Calculated properties

1. SrCN₂ (11-20) [R-3m]/Al₂O₃ (01-12) [R-3c], lattice match 2: r²SCAN+rVV10 with HSE06 band edges valence offset (film less substrate) 1.42 eV, conduction offset (film less substrate) -2.37 eV
2. LaOF (100) [P4/nmm]/BaTiO₃ (100) [P4mm], lattice match 3: r²SCAN+rVV10 with HSE06 band edges valence offset (film less substrate) -0.145 eV, conduction offset (film less substrate) 2.96 eV